Calculated properties

At the ωB97M-V/SMD//B3LYP-D4 with no outer waters level, the aqueous conversion of [Cu(H2PO4)2(H2O)]⁻ (trigonal planar, singlet, ligand bound by 2 phosphoryl O, protonated at phosphoryl O ×4) to [Cu(H2PO4)2]⁻ (linear, singlet, ligand bound by 2 phosphoryl O, protonated at phosphoryl O ×4) (balanced by liquid water; ligand, in any protonation state: phosphate) (remark: not checked against measurements) shows a standard Gibbs energy change (ΔG°, 25 °C) of 3.7 kJ mol⁻¹. According to LC-ωPBE-D3(BJ)/SMD//B3LYP-D4 with no outer waters, the aqueous conversion of [Sn(C2O4)(OH)]⁻ (distorted trigonal pyramidal, singlet, ligand bound by 2 carboxyl O) to [Sn(C2O4)(OH)(H2O)]⁻ (seesaw, singlet, ligand bound by 2 carboxyl O) (balanced by liquid water; ligand, in any protonation state: oxalate) (remark: not checked against measurements) has a standard Gibbs energy change (ΔG°, 25 °C) of 10.6 kJ mol⁻¹. At the LC-ωPBE-D3(BJ)/SMD//B3LYP-D4 with no outer waters level, the aqueous conversion of [Ag(C3H3O4)(H2O)2] (distorted T-shaped, singlet, ligand bound by 1 carboxyl O, protonated at carboxyl O) to [Ag(C3H3O4)(H2O)] (linear, singlet, ligand bound by 1 carboxyl O, protonated at carboxyl O) (balanced by liquid water; ligand, in any protonation state: malonate) (remark: not checked against measurements) shows a standard Gibbs energy change (ΔG°, 25 °C) of -4.7 kJ mol⁻¹. At the LC-ωPBE-D3(BJ)/SMD//B3LYP-D4 with no outer waters level, the aqueous conversion of [Sc(C2HO4)(H2O)5]²⁺ (distorted pentagonal bipyramidal, singlet, ligand bound by 2 carboxyl O, protonated at carboxyl O) to [Sc(C2HO4)(H2O)7]²⁺ (dodecahedral, singlet, ligand bound by 1 carboxyl O, protonated at carboxyl O) (balanced by liquid water; ligand, in any protonation state: oxalate) (remark: not checked against measurements) shows a standard Gibbs energy change (ΔG°, 25 °C) of 44.3 kJ mol⁻¹. At the LC-ωPBE-D3(BJ)/SMD//B3LYP-D4 with no outer waters level, the aqueous conversion of [Ba(C3H3O4)(H2O)8]⁺ (capped square antiprismatic, singlet, ligand bound by 1 carboxyl O, protonated at carboxyl O) to [Ba(C3H3O4)(H2O)7]⁺ (dodecahedral, singlet, ligand bound by 1 carboxyl O, protonated at carboxyl O) (balanced by liquid water; ligand, in any protonation state: malonate) (remark: not checked against measurements) shows a standard Gibbs energy change (ΔG°, 25 °C) of -11.3 kJ mol⁻¹. According to ωB97M-V/SMD//B3LYP-D4 with 12 explicit outer waters and a learned potential's vibrations, the aqueous conversion of [Ce(C6H4O2)2(H2O)4]⁻ (square antiprismatic, doublet, ligand bound by 4 phenolic O) to [Ce(C6H4O2)2(H2O)2]⁻ (trigonal prismatic, doublet, ligand bound by 4 phenolic O) (balanced by liquid water; ligand, in any protonation state: catecholate) (remark: not checked against measurements; unsure by about 10 kJ/mol) has a standard Gibbs energy change (ΔG°, 25 °C) of 26.0 kJ mol⁻¹. At the PBE0-D3(BJ)/SMD//B3LYP-D4 with no outer waters level, the aqueous conversion of [CeF3(OH)(H2O)3] (pentagonal bipyramidal, singlet) to [CeF3(OH)(H2O)2] (octahedral, singlet) (balanced by liquid water) (remark: not checked against measurements) shows a standard Gibbs energy change (ΔG°, 25 °C) of -10.3 kJ mol⁻¹. According to r²SCAN-D4/SMD//B3LYP-D4 with no outer waters, the aqueous conversion of [Co(SO4)2(H2O)4]⁻ (octahedral, singlet, ligand bound by 2 sulfuryl O) to [Co(SO4)2(H2O)3]⁻ (octahedral, singlet, ligand bound by 3 sulfuryl O) (balanced by liquid water; ligand, in any protonation state: sulfate) (remark: not checked against measurements) has a standard Gibbs energy change (ΔG°, 25 °C) of 6.1 kJ mol⁻¹.